Simulation summary

At the HSE06, on the structure from r2SCANh level, chalcopyrite CuBS2 shows an electronic permittivity in HSE06 of 6.87. At the HSE06, on the structure from r2SCAN level, tetragonal SrBe2N2 (I4/mcm) shows an electronic permittivity in HSE06 of 4.49. At the HSE06, on the structure from HSE06 level, trigonal CaCu2S2 (P-3m1) shows an electronic permittivity in HSE06 of 6.32. At the HSE06, on the structure from r2SCAN level, trigonal Li2ThN2 (P-3m1) shows an electronic permittivity in HSE06 of 5.90.